## monoclinic C2H8N4O3 in P2_1/c, No. 14, at 2 GPa
HSE06+D3(BJ) results
computed direct gap Eg,dir: 6.996 eV

## trigonal HgGeS in P3m1, No. 156
r2SCAN+rVV10 results
average volume per atom: 25.1 Å^3/atom

## Nb3Ta2Mo2 in R-3m
HSE results
DOS near EF (about ±0.2 eV): 0.800 states/eV per atom
VRH shear modulus G: 38.41 GPa
polycrystalline Young's modulus (Hill): 108.7 GPa
elastic stiffness coefficient c11: 255.2 GPa
elastic stiffness coefficient c12: 202.9 GPa
elastic stiffness coefficient c13: 168.7 GPa

## orthorhombic Al3Mo5 in Imm2, No. 44
PET-OMAD-S (machine-learned potential) results
average volume per atom: 15.0 Å^3/atom

## tetragonal FeCo5Mg2 in I4/mmm, No. 139
DFT-LDA results
average volume per atom: 11.6 Å^3/atom

## tetragonal ReNiSn in P-42m, No. 111
PET-OMat-S (machine-learned potential) results
ΔHf: 0.48 eV atom⁻¹

## triclinic C4Br4S3 in P-1, No. 2
HLE17 results
remark: doubtful
hole eff. mass (directional harmonic avg.): 3.999 m_e

## orthorhombic Co7Ag in Fmm2, No. 42, +3% biaxial strain in the (001) plane
GGA-PBEsol results
remark: doubtful
elastic strain energy: 21.50 meV atom⁻¹

## BaCaZnS3 in Cmcm
HSE12s results
computed band gap: 3.17 eV

## AuCuS in Cmcm
r²SCAN results
average volume per atom: 18.5 Å^3/atom

## monoclinic Ru4CoIr7 in C2, No. 5, -1.2% uniaxial strain along [010]
OFR2 results
DOS near EF (about ±0.4 eV): 0.984 states/eV per atom

## TiCoGeSi in Pmn21
DFT-LDA results
remark: doubtful: it includes the strain energy of another functional's geometry
ΔHf: -0.50 eV atom⁻¹